GGA-PBEsol run on InGa6As2Sb5 in R3m, No. 160 finished: lattice constant a = 4.277 Å, cell length c = 73.42 Å
GGA-PBEsol run on ordered AlP0.25As0.75 in Amm2, No. 38, substitutional C on the As site (C_As) (site 2 of 2), doped with 8.33% carbon finished: lattice constant a = 3.920 Å, cell length b = 7.852 Å, cell length c = 11.08 Å, mean dopant-site bond length (CN = 4) = 1.993 Å, ΔV_atom/V_atom = -4.043 %
r²SCAN run on rocksalt SnSe, substitutional Bi on the Sn site (Bi_Sn), doped with 12.5% bismuth finished: lattice constant a = 6.038 Å, mean dopant-site bond length (CN = 6) = 3.023 Å, ΔV_atom/V_atom = 0.951 %
GGA-PBEsol run on scandium indium oxide ScInO3 in R32, No. 155 finished: lattice constant a = 5.408 Å, cell length c = 14.47 Å
GGA-PBE run on iron niobium oxide FeNbO4 in Cmmm, No. 65, substitutional F on the O site (F_O) (next to 1 Fe and 2 Nb), 1-in-24 replacement finished: lattice constant a = 6.539 Å, cell length b = 6.833 Å, cell length c = 3.084 Å, mean dopant-site bond length (CN = 3) = 2.221 Å, ΔV_atom/V_atom = 1.240 %
GGA-PBEsol run on ordered In0.75Ga0.25Se, 2D form finished: lattice constant a = 3.921 Å, cell length b = 6.803 Å, height difference Δz between the highest and lowest atoms = 5.329 Å
GGA-PBEsol run on manganese arsenide MnAs in Pnma, No. 62 finished: lattice constant a = 5.420 Å, cell length b = 3.372 Å, cell length c = 5.968 Å, ρ = 7.907 g/cm³, mean nearest-neighbor separation = 2.334 Å, min. internuclear distance = 2.334 Å [lab value: MnAs (P63/mmc): density = 6.3 g/cm³]
GGA-PBE run on MgO in I4/mmm, under +0.8% of biaxial strain in the (001) plane finished: lattice constant a = 3.032 Å, cell length c = 4.231 Å
GGA-PBE run on ordered Zr0.5Ti0.5O2 in I-4m2, No. 119 finished: lattice constant a = 3.919 Å, cell length c = 10.26 Å, ρ = 4.278 g/cm³, mean nearest-neighbor separation = 1.999 Å, average nearest-neighbor distance around Zr (CN = 6) = 2.092 Å [lab value: Zr0.5Ti0.5O2 (orthorhombic, Pbcn): density = 5.15 g/cm³ (theoretical density from unit cell)]
GGA-PBE run on hcp Au in P63/mmc, Ag substituting for Au, 1 in 36 finished: lattice constant a = 2.910 Å, cell length c = 4.902 Å, mean dopant-site bond length (CN = 12) = 2.934 Å, ΔV_atom/V_atom = -0.046 %
GGA-PBEsol run on gallium aluminum arsenide GaAl5As6 in Pmm2, No. 25 finished: lattice constant a = 4.021 Å, cell length b = 12.07 Å, cell length c = 5.680 Å
GGA-PBEsol run on Zr2Si in I4/mcm, Sc substituting for Zr, 1 in 16 finished: lattice constant a = 6.563 Å, cell length c = 5.264 Å, mean dopant-site bond length (CN = 15) = 3.193 Å, ΔV_atom/V_atom = 0.094 %
GGA-PBE run on Si6C5Ge in Cm, No. 8 finished: lattice constant a = 17.00 Å, cell length b = 3.168 Å, cell length c = 5.668 Å
PBE+D3(BJ) run on ordered RuBr1.5I1.5 in Amm2, No. 38, substitutional Te on the I site (Te_I) (site 2 of 2), doped with 16.7% tellurium finished: lattice constant a = 6.021 Å, cell length b = 11.36 Å, cell length c = 6.649 Å, ΔV_atom/V_atom = -0.952 %
GGA-PBEsol run on tantalum phosphide TaP in P-6m2, No. 187 finished: lattice constant a = 3.282 Å, cell length c = 3.317 Å, ρ = 11.37 g/cm³, mean nearest-neighbor separation = 2.518 Å, average nearest-neighbor distance around P (CN = 6) = 2.518 Å [lab value: TaP (tetragonal, I41md): density = 11.15 g/cm³ (theoretical density)]
r²SCAN run on Ti-Nb-Ru-Al compound TiNbRu4Al2 in R-3m, No. 166, substitutional Ge on the Al site (Ge_Al), 1-in-8 replacement finished: lattice constant a = 4.316 Å, cell length c = 21.14 Å, mean dopant-site bond length (CN = 8) = 2.640 Å, ΔV_atom/V_atom = -0.011 %
PBE+D3(BJ) run on niobium tungsten molybdenum sulfide NbWMo2S8 in P1, No. 1 finished: lattice constant a = 3.192 Å, cell length b = 5.535 Å, cell length c = 12.36 Å
r²SCAN run on KBe2BO3F2 in R32, No. 155, substitutional Cl on the O site (Cl_O), 1-in-12 replacement finished: lattice constant a = 4.421 Å, cell length c = 20.13 Å, average distance from the impurity site to its closest neighbour = 2.087 Å, ΔV_atom/V_atom = 7.795 %
GGA-PBEsol run on titanium carbide Ti4C3 in C2/m, No. 12, substitutional Pb on the Ti site (Pb_Ti) (site 1 of 2), 25% Pb doping, +3% biaxial strain in the (10-10) plane finished: lattice constant a = 6.253 Å, cell length b = 3.623 Å, cell length c = 8.570 Å, mean dopant-site bond length (CN = 4) = 2.308 Å, ΔV_atom/V_atom = 7.319 %
GGA-PBE run on lithium calcium cadmium germanide Li4CaCdGe2 in R-3m, No. 166, substitutional Sc on the Ca site (Sc_Ca), 1-in-4 replacement finished: lattice constant a = 4.588 Å, cell length c = 23.23 Å, mean dopant-site bond length (CN = 14) = 2.997 Å, ΔV_atom/V_atom = -1.438 %
GGA-PBE run on β-Si3N4 in P63/m, No. 176, substitutional B on the Si site (B_Si), 1-in-12 replacement finished: lattice constant a = 7.605 Å, cell length c = 2.898 Å, mean dopant-site bond length (CN = 4) = 1.616 Å, ΔV_atom/V_atom = -2.449 %
r²SCAN run on MgGeN2 in R3m, No. 160 finished: lattice constant a = 3.199 Å, cell length c = 16.15 Å, ρ = 4.349 g/cm³, mean nearest-neighbor separation = 1.874 Å, min. internuclear distance = 1.757 Å [lab value: MgGeN2 (Pna21): density = 4.41 g/cm³ (X-ray density, X-ray powder diffraction)]
GGA-PBEsol run on Hf2PS2Cl, sheet finished: lattice constant a = 3.627 Å, cell length b = 6.304 Å, mean nearest-neighbor separation = 2.520 Å, height difference Δz between the highest and lowest atoms = 2.976 Å, average nearest-neighbor distance around S (CN = 3) = 2.524 Å
r²SCAN run on scandium aluminum nitride ScAl2N3 in P63mc, No. 186, substitutional C on the N site (C_N) (next to 3 Al and 1 Sc), doped with 16.7% carbon finished: lattice constant a = 3.241 Å, cell length c = 15.89 Å, mean dopant-site bond length (CN = 4) = 2.096 Å, ΔV_atom/V_atom = 3.122 %